subsurface interstitial P under the Al-terminated γ-TiAl(110) surface, indices of the four-atom cell, 1.5 P atoms/nm², most stable site 2.15 to 5 Å deep
functional: rev-vdW-DF2
remark: this method missed its lab check on pure metals; metastable, as a structure with a displaced host atom lies over 1 eV lower
P absorption energy E_abs referenced to gas-phase PH3 − 3/2 H2 (negative values are exothermic): 0.84 eV
energy with respect to surface-adsorbed P: 2.35 eV

AsOI2⁻(g) → AsOI⁻(g) + I(g)
functional: ωB97M-V//ωB97X-D3(BJ)
remark: not checked against measurements
energy of dissociation at 0 K: 2.45 eV

gas-phase electron-impact dissociative ionization CCl + e⁻ → C⁺ + Cl + 2e⁻
functional: CCSD(T)//ωB97X-D3(BJ)
remark: not checked against measurements
thermochemical onset at 0 K: 15.27 eV

the 180° domain wall on (11-20) in wurtzite Al0.500Mg0.250Zr0.250N, the armchair inversion boundary, one random arrangement of 240 sites
functional: PBEsol on r²SCAN+rVV10 geometries
remark: not checked against measurements; the walls aren't all flat
domain wall energy per unit area: 159 mJ/m²
mean areal energy barrier for flat-wall motion over one step: 93 mJ/m²